Within HSE06-D3(BJ)//r²SCAN+rVV10, the etch step (*Si)SiH2F + HF(g) + H2O(g) → *SiH + H2O(g) + SiH2F2(g) (HF breaking the last Si-Si back bond, with H2O as the proton's relay) on Si(111) surface with each topmost Si atom bonded to one H atom (1.15 nm² surface cell) (remark: its k-points omit Γ, so the gap may be too wide) is found to have a calculated initial thin-slab band gap including surface states of 1.85 eV, a highest occupied orbital energy of the initial slab on the absolute vacuum scale of -5.43 eV, a slab LUMO energy vs. vacuum before the reaction step of -3.57 eV, a calculated HOMO–LUMO gap of the thin slab after the step (including surface states, any gaseous product removed) of 1.85 eV, a top of the slab's occupied states relative to vacuum at the end of the step, with any evolved gas removed of -5.27 eV and a vacuum-referenced energy of the slab's lowest unoccupied state after reaction and desorption of any volatile product of -3.42 eV.
The reaction O-H* + InCl3 → O-InCl2* + HCl (first ligand exchange) on hydroxylated α-cristobalite SiO<sub>2</sub>(101) (single silanols, 4.9 OH/nm²) (1.63 nm² supercell) was studied in HSE06-D3(BJ)//r²SCAN+rVV10, where its calculated band gap of the thin slab before the reaction step (surface states included) equals 7.75 eV, its top of the slab's occupied states referenced to vacuum before the step equals -9.19 eV, its energy of the slab's lowest unoccupied state relative to the vacuum level before reaction equals -1.44 eV, its calculated thin-slab E<sub>g</sub> at the TS including surface states equals 5.99 eV, its calculated HOMO–LUMO gap of the thin slab after reaction (including surface states, any gaseous by-product removed) equals 6.09 eV and its top of the slab's occupied states referenced to vacuum after the step once any gaseous product has left equals -8.80 eV.
The etch step (*N)3Si(NH2) + HF(g) + HF(g) → (*N)2SiF(NH2) + *NH + HF(g) (HF breaking the Si-N back bond, with a second HF as the proton's relay) on NH<sub>2</sub>/NH-terminated β-Si<sub>3</sub>N<sub>4</sub>(10-10) (4.5 NH<sub>2</sub>/nm², 4.5 NH/nm²) (1.32 nm² surface cell) was studied in HSE06-D3(BJ)//r²SCAN+rVV10, where its calculated initial thin-slab band gap including surface states equals 4.67 eV, its highest occupied orbital energy of the initial slab on the absolute vacuum scale equals -5.52 eV, its slab LUMO energy vs. vacuum before the reaction step equals -0.85 eV, its calculated HOMO–LUMO gap of the thin slab after the step (including surface states, any gaseous product removed) equals 4.69 eV, its top of the slab's occupied states relative to vacuum at the end of the step, with any evolved gas removed equals -5.52 eV and its vacuum-referenced energy of the slab's lowest unoccupied state after reaction and desorption of any volatile product equals -0.83 eV.
Within r²SCAN+rVV10, the etch step *Al + *NH2 + HF(g) → *Al-F + NH3(g) (HF turning NH2 into NH3) on (10-10)-oriented AlN with one Al–NH<sub>2</sub> bond per surface Al and one N–H bond per surface N (0.93 nm² surface cell) is found to have a calculated initial thin-slab band gap including surface states of 4.14 eV and a calculated HOMO–LUMO gap of the thin slab after the step (including surface states, any gaseous product removed) of 4.18 eV.
Within HSE06-D3(BJ)//r²SCAN+rVV10, a neutral Pb atom on Si's site in H-saturated Si(001)-(2×1) surface (2.36 nm² supercell) (remark: its k-points omit Γ, so the gap may be too wide) is found to have a calculated gap of the thin slab with its surface states (with Pb in the fourth atomic layer (between the dimer rows)) of 1.77 eV, a highest occupied level of the slab (with Pb in the fourth atomic layer (between the dimer rows), relative to vacuum) of -5.23 eV, a lowest unoccupied level of the slab (with Pb in the fourth atomic layer (between the dimer rows), relative to vacuum) of -3.46 eV, a calculated gap of the thin slab with its surface states (with Pb in the fourth atomic layer (under a dimer row)) of 1.76 eV, a highest occupied level of the slab (with Pb in the fourth atomic layer (under a dimer row), relative to vacuum) of -5.23 eV and a lowest unoccupied level of the slab (with Pb in the fourth atomic layer (under a dimer row), relative to vacuum) of -3.47 eV.
The etch step (*C)SiH3 + H(g) → *C• + SiH4(g) (H• breaking the last Si-C back bond, from the Si side; once the site has reacted with 2 H2) on 4H-SiC(0001) surface with each topmost Si atom terminated by one H atom (0.98 nm² surface cell) was studied in HSE06-D3(BJ)//r²SCAN+rVV10 (remark: on the hexagonally stacked one of this polytype's two terraces; other bonds change too), where its calculated E<sub>g</sub> of the thin slab at the TS, surface states included equals 1.66 eV.